First-principles data

| compound | space group | system | functional | E_surf [J m⁻²] |
|---|---|---|---|---|
| Zr8O3N2 | C2/m, no. 12 | (221) facet | DFT-r2SCAN | 1.80 |
| RbNbSeS | P63mc, no. 186 | (10-10) facet | r2SCAN+rVV10 | 0.94 |